Computed values

HSE06-D3(BJ)//r2SCAN+rVV10 predicts that HfCl4 adsorbed on a full inhibitor layer of butyltrihydroxysilane (bound by Si(nBu)(OH)3 + H* → SiC4H11O2* + H2O; 2.8 per nm²), less one molecule per cell, on amorphous SiO$_2$ surface bearing 4.1 OH groups per nm² (surface cell area 1.45 nm²) (remark: not checked against measurements; one patch of a glass that a learned potential made; the slab has a lower form) has a non-dissociative adsorption energy (negative if bound) of -1.75 eV.
r2SCAN+rVV10 predicts that bis(tert-butylimido)bis(dimethylamido)molybdenum adsorbed on a full inhibitor layer of ethanol (bound by EtOH → C2H5O* + ½ H2; 6.7 per nm²) on clean (110) surface of tungsten (surface cell area 1.48 nm²) (remark: not checked against measurements) has a non-dissociative adsorption energy (negative if bound) of -0.81 eV.
optB88-vdW//r2SCAN+rVV10 predicts that 1,2-ethanedithiol adsorbed on amorphous Al2O3 with 7.2 OH per nm² (1.11 nm² cell) (remark: not checked against measurements; one patch of a glass that a learned potential made; the slab has a lower form) has a non-dissociative adsorption energy (negative if bound) of -1.11 eV.
r2SCAN+rVV10 predicts that HfCl4 adsorbed on a full inhibitor layer of iodoethane (bound by EtI → C2H4* + I* + ½ H2; 2.5 per nm²), less one molecule per cell, on clean (0001) surface of ruthenium (surface cell area 1.57 nm²) (remark: not checked against measurements) has a non-dissociative adsorption energy (negative if bound) of -2.79 eV.
r2SCAN+rVV10 predicts that Mo(CO)6 adsorbed on a full inhibitor layer of benzenethiol (bound by PhSH → C6H5* + S* + ½ H2; 2.0 per nm²) on bare Mo(110) (1.54 nm² cell) (remark: not checked against measurements) has a non-dissociative adsorption energy (negative if bound) of -0.51 eV.
HSE06-D3(BJ)//r2SCAN+rVV10 gives tricarbonyl(trimethylenemethane)ruthenium adsorbed on a full inhibitor layer of bis(dimethylamino)dimethylsilane (bound by SiMe2(NMe2)2 + H* → SiC4H12N* + C2H7N; 2.0 per nm²) on β-Si$_3$N$_4$(0001) with 6.0 OH/nm² and 6.0 NH/nm² (surface cell area 1.50 nm²) (remark: not checked against measurements; the slab has a lower form) a non-dissociative adsorption energy (negative if bound) of -0.46 eV.
optB88-vdW//r2SCAN+rVV10 gives methoxo(methyl)bis(methylcyclopentadienyl)hafnium adsorbed on a full inhibitor layer of butylphosphonic acid (bound by BuPO3H2 → PC4H10O3* + ½ H2; 5.4 per nm²) on bare Cu(111) (1.48 nm² cell) (remark: not checked against measurements) a non-dissociative adsorption energy (negative if bound) of -0.77 eV.
r2SCAN+rVV10 gives MoCl5 adsorbed on a full inhibitor layer of trichloro(propyl)silane (bound by Si(nPr)Cl3 → SiC3H7Cl2* + Cl*; 1.7 per nm²), less one molecule per cell, on clean TiN(100) (surface cell area 1.78 nm²) (remark: not checked against measurements; its electronic state is in doubt) a non-dissociative adsorption energy (negative if bound) of -5.77 eV.
r2SCAN+rVV10 predicts that H2 adsorbed on a full inhibitor layer of butylphosphonic acid (bound by BuPO3H2 + OH* → PC4H10O3* + H2O; 4.7 per nm²) on amorphous Ta$_2$O$_5$ surface bearing 4.7 OH groups per nm² (surface cell area 1.27 nm²) (remark: this method missed its lab check on layers' densities and losses; one patch of a glass that a learned potential made; the reference surface relaxed to a lower form; the slab has a lower form) has a non-dissociative adsorption energy (negative if bound) of -0.15 eV.
rev-vdW-DF2//r2SCAN+rVV10 gives AsH3 adsorbed on chlorine-passivated Si$_{0.5}$Ge$_{0.5}$(100)-(2×1) surface with a single Cl on every dimer atom (surface cell area 1.22 nm²) (remark: not checked against measurements; one random arrangement of the alloy) a non-dissociative adsorption energy (negative if bound) of -0.14 eV.
rev-vdW-DF2//r2SCAN+rVV10 gives HfI4 adsorbed on a full inhibitor layer of trimethoxy(propyl)silane (bound by Si(nPr)(OMe)3 + H* → SiC5H13O2* + CH4O; 2.5 per nm²) on amorphous HfO$_2$ surface bearing 6.7 OH groups per nm² (surface cell area 1.19 nm²) (remark: not checked against measurements; one patch of a glass that a learned potential made) a non-dissociative adsorption energy (negative if bound) of -0.48 eV.
r2SCAN+rVV10 gives H2 adsorbed on bare Pt(111) (1.07 nm² cell) (remark: its electronic state is in doubt) a non-dissociative adsorption energy (negative if bound) of -0.08 eV.